{"compound": "rhombohedral ScHfCu2As3", "space_group": "R3m", "method": "r2SCAN meta-GGA", "volume [Å³/atom]": 17.9}